Computed values

1. interstitial O in amorphous In-Zn oxide (In:Zn = 1:3), at a site where it rests at charge 0 as a peroxide ion, with O bonded to Zn at 1.94 Å, In at 2.17 Å, and O bonded to Zn at 1.98 Å, In at 2.24 Å, In at 2.63 Å: r2SCAN (remark: a learned potential made the glass; not checked against measurements, and a related check on crystals missed; the RPA puts such levels lower in energy; one site in one model; includes a lasting rearrangement of the glass) transition level below conduction band (0/-2) 0.52 eV
2. the gas-phase abstraction Ru(dmbd)(CO)3 + OH → Ru(CH3C(CH2)C(CH2)CH2)(CO)3 + H2O, dmbd: 2,3-dimethylbutadiene: ωB97X-D3(BJ) activation entropy at 298 K and 1 bar (from separated reactants, doublet path) -134.1 J/(mol K), zero-point contribution to the activation enthalpy (from separated reactants, doublet path) -5.3 kJ/mol
3. RuO3(ads) → RuO2(ads) + O(ads) on Ru(0001) at a Si precoverage of 15.7 nm⁻², lateral cell area: 1.02 nm²: optB88-vdW//rev-vdW-DF2 (remark: this method puts whole depositions too far uphill; the surface itself rearranges; an adsorbed state may be short-lived; the layer is metastable) reaction energy (each species adsorbed separately) -0.87 eV
4. amorphous Ta2O5 with 4.7×10¹⁴ OH/cm², reaction Hf(NO3)4 → Hf(NO3)3* + NO3* (with one of the surface's OH pulled off it and onto the Hf), in-plane cell area 1.27 nm², pressure of the gas 10 Pa: transition-state theory on ωB97M-V//r2SCAN+rVV10 (remark: r2SCAN+rVV10 missed its lab check on sticking probabilities; one patch of a glass that a learned potential made; the slab has a lower form; with estimated vibrations) log10 of the rate constant of the reaction from the adsorbed state in s⁻¹ (250 °C) -0.8
5. reaction SiN(CH3)2* + H* → HN(CH3)2* + Si* on Si-terminated MnP-type RhSi(011) (axes b < a < c): RPBE//rev-vdW-DF2 (remark: not checked against measurements) reaction energy (each species adsorbed separately) -0.52 eV
6. tetragonal (P42/nmc) ZrO2 with Al on 12.5% of the cation sites, Ge on 6.25% of the cation sites and compensating vacancies on 3.12% of the O sites, stress-free, one quasi-random Zr26Al4Ge2O62 cell: HSE06 (remark: not checked against measurements; the tetragonal cell is distorted, and is tetragonal only on average) calculated band gap (counting any defect levels) 5.5 eV
7. V_O near the a-HfO2/a-Al2O3 interface, 1.7 Å deep in the a-HfO2 layer measured from interface 2, bonded to 1 Al and 2 Hf: HISS (remark: one site in one model; a metastable level in HSE06; the glass itself may hold the carrier; includes a wider rearrangement of the stack; the carrier is trapped on other atoms nearby; not converged with the cell's size; the same calculation in HSE06 missed its lab check) transition level above valence band of amorphous HfO2 (+1/-1) 5.54 eV
8. reconstructed, F-bearing fluorinated monoclinic ZrO2(-111) surface with 0.8 HF adsorbed per nm², A = 1.33 nm² per surface cell: HSE06//r2SCAN+rVV10 (remark: a rebuilt layer, which a real surface needn't reach) shift of the vacuum level from the unmodified surface (against the potential deep in the slab) 0.05 eV
9. hydroxylated (0001) surface of α-Al2O3 with a bridging OH density of 15.3 nm⁻², reaction O-H* + Mo(NtBu)2(NMe2)2 → O-Mo(NtBu)2(NMe2)* + HNMe2 (first ligand exchange), lateral cell area of 1.37 nm²: r2SCAN+rVV10 (remark: not checked against measurements; other bonds change too) reaction energy (from the separated reactants to the separated products) -1.45 eV, reaction energy (from the separated reactants to the adsorbed products, before desorption) -0.67 eV
10. HfRh3B [Pm-3m], structure optimized with r2SCAN: PBEsol + Boltzmann transport with a constant mean free path (remark: the same calculation in r2SCAN missed its lab check; its Fermi surface is small, so slight doping could change this greatly; it has a gap, or nearly one, in some functional, so may be no metal; the mean Hall coefficient's sign depends on the scattering that is assumed) ordinary weak-field Hall coefficient at 295 K (negative if electron-like) -134 ×10⁻¹⁰ m³/C
11. Co(CO)3(NO) on F-terminated monoclinic HfO2(-111), 18.3 F per nm², adsorbed as the whole molecule, 0.76 per square nanometre: r2SCAN+rVV10 (remark: not checked against measurements; the surface is metastable, as it has a lower form) adsorption energy (negative if bound) -0.59 eV
12. Si(100)-(2×1):H (one H per dimer atom), reaction Si-H* + AlMe2Cl → Si-AlMeCl* + CH4 (ligand exchange on a hydrogen-ended surface), lateral cell size 1.18 nm²: r2SCAN+rVV10 H-C distance at the transition state (a bond that the reaction forms) 1.54 Å, Al-Si distance at the transition state (a bond that the reaction forms) 2.62 Å, Si-H distance at the transition state (a bond that the reaction breaks) 1.88 Å, Al-C distance at the transition state (a bond that the reaction breaks) 2.09 Å, lower bound on the transition state's imaginary frequency 1149 cm-1
13. amorphous In-Ga-Zn oxide (In:Ga:Zn = 4:2:3), Zn atom (neighbours O at 1.87, 1.93 and 1.96 Å; nearest metal Zn at 2.85 Å; 2.19 Å from the defect) at an O vacancy (charge +1; the missing O was bonded to 1 In, 1 Ga and 2 Zn; nearest metals Ga at 1.9 Å, Zn at 2.2 Å, Zn at 2.2 Å, In at 2.9 Å and Ga at 3.2 Å): r2SCAN (remark: not checked against measurements; a learned potential made the glass; the isotropic part lacks core polarization; this form is never the stable one in HSE06) isotropic ⁶⁷Zn hyperfine coupling 14.0 MHz, principal ⁶⁷Zn hyperfine value (smallest in size) 7.7 MHz, principal ⁶⁷Zn hyperfine value (middle in size) 11.7 MHz, principal ⁶⁷Zn hyperfine value (largest in size) 22.7 MHz
14. NiF2⁻ formation by electron attachment to gas-phase NiF3 with loss of a neutral fluorine atom: r2SCAN-D4//ωB97X-D3(BJ) (remark: not checked against measurements) thermochemical threshold energy at 0 K 0.43 eV
15. the gas-phase dissociative ionization e⁻ + NbF5(AsH3) → NbF4(AsH3) + F⁺ + 2 e⁻: B2GP-PLYP-D3(BJ)//ωB97X-D3(BJ) (remark: not checked against measurements) thermochemical threshold energy at 0 K 22.72 eV
16. pair of neutral S and Cu atoms in vacuum, lowest state found, E(AB) − E(A) − E(B): scalar-relativistic LDA (remark: not checked against measurements) interaction energy (0.2 Å apart) 8792.6 eV, interaction energy (0.25 Å apart) 5492.1 eV, interaction energy (0.3 Å apart) 3574.2 eV, interaction energy (0.35 Å apart) 2393.5 eV, interaction energy (0.4 Å apart) 1659.9 eV, interaction energy (0.45 Å apart) 1193.7 eV
17. (0001)-oriented β-Si3N4 covered by NH2 and NH species at respective areal densities of 6.0 and 6.0 per nm², etch step (*N)SiF3 + H2(g) → *NH + SiHF3(g) (H2 breaking the last Si-N back bond; once the site has reacted with 2 HF; the site also has a dative bond), 1.50 nm² slab model: r2SCAN+rVV10 (remark: the reference surface relaxed to a lower form; charges from the smooth valence density) Bader charge of the reacting Si atom at the transition state 3.22 e, Bader charge of the reacting N atom at the transition state -2.14 e
18. N-vacancy defect near the interface between Si2N2O and Si(001), 0.2 Å into the Si from interface 1, total charge +2, reaction: H in the N vacancy → the vacancy + H on a nearby anion: HISS + transition-state theory with a kT/h prefactor (remark: one path at one site in one model; not checked against measurements) log10 of the zero-point-corrected forward rate per second (at 125 °C) -17.4, log10 of the zero-point-corrected forward rate per second (at 400 °C) -4.8, log10 of the zero-point-corrected reverse rate per second (at 125 °C) -9.5, log10 of the zero-point-corrected reverse rate per second (at 400 °C) -0.1
19. IGZO (InGaZnO4) [P2/m], substitutional cobalt impurity at the gallium site (Co(Ga)), cation-ordered supercell, global-minimum configuration found per charge state: DD-r2SCAN (remark: not checked against measurements) relaxation volume (charge 0) 0.3 Å³
20. pair of neutral Ne and La atoms in vacuum, lowest state found, E(AB) − E(A) − E(B): scalar-relativistic ωB97M-V (remark: not checked against measurements) interaction energy (0.2 Å apart) 9902.9 eV, interaction energy (0.25 Å apart) 6091.1 eV, interaction energy (0.3 Å apart) 4038.1 eV, interaction energy (0.35 Å apart) 2798.1 eV, interaction energy (0.4 Å apart) 1974.1 eV, interaction energy (0.45 Å apart) 1422.4 eV
21. gaseous AlCl2(NH2), name: amidodichloroaluminium: binary-encounter-Bethe (BEB) theory on Hartree-Fock orbitals with an ωB97M-V threshold (remark: not checked against measurements) electron-impact ionization rate coefficient (Maxwellian electrons, kT = 2 eV) 1.8e-16 m³/s, electron-impact ionization rate coefficient (Maxwellian electrons, kT = 3 eV) 1.8e-15 m³/s, electron-impact ionization rate coefficient (Maxwellian electrons, kT = 5 eV) 1.3e-14 m³/s, electron-impact ionization rate coefficient (Maxwellian electrons, kT = 10 eV) 7.5e-14 m³/s
22. clean TiSi2(001) with the C54 structure, reaction Hf(NMe2)4 → Hf(NMe2)3* + NMe2* (Hf(NMe2)4 = tetrakis(dimethylamido)hafnium) at a full inhibitor layer of bis(dimethylamino)dimethylsilane (bound by SiMe2(NMe2)2 → SiC4H12N* + C2H6N*; 1.3 per nm²), slab cell with a surface area of 1.57 nm²: r2SCAN+rVV10 (remark: not checked against measurements; the inhibitors move aside, over an unknown barrier; the slab has a lower form) transition-state energy (relative to the separated reactants) 2.43 eV, activation barrier (from the adsorbed state) 3.12 eV, shift of the transition-state energy by the inhibitor (inhibited less uninhibited surface, each at its best site) 5.25 eV
23. bare RuAl (110) substrate, C atom (in C14H17Ru; bonded to 3 C and Ru; one of 2 alike) of reacted Ru(EtCp)2 (split into C14H17Ru (on Al and Ru) and H (on Ru)), at a coverage of 1.00/nm²: PBEsol ΔSCF on r2SCAN+rVV10 geometries (remark: its lab check passed, but had no case like this; other products may be lower) core-level C 1s binding energy (from the Fermi level, calibrated to one measured line) 284.81 eV
24. amorphous SiOCN with 11% H (modelled as Si40O40N18C10H14), reaction Si-N + NH3 → Si-NH2 + H-N of one molecule with one Si-N bond, at one 1.77 Å bond picked as typical, with the attacked Si bonded to 1 O, 2 N and 1 C, and the leaving N to 3 Si at angles of 107° and 122° to the bond: r2SCAN+rVV10 (remark: the glass is a bond-switching model; leaves out any barrier to the bond's final parting) zero-point correction to the transition-state energy (relative to the free gas and the empty glass) 0.03 eV